Calculated properties

| crystal | space group | system | functional | result |
|---|---|---|---|---|
| scandium aluminum oxide (ScAlO3) | R3c, no. 161 | - | LDA | hole effective mass (harmonic mean over directions) 1.110 m_0 |
| Ba-Au-Cu compound Ba2AuCu | Fm-3m, no. 225 | on the lattice of Ca2AuCu | r2SCAN | electronic density of states near the Fermi level (within about 0.2 eV) 0.715 states/eV per atom; Fermi velocity averaged over the Fermi surface 5.509 10⁵ m/s; direction-averaged ωp 6.298 eV; ρ0λ averaged over transport directions 9.053 10⁻¹⁶ Ω m² |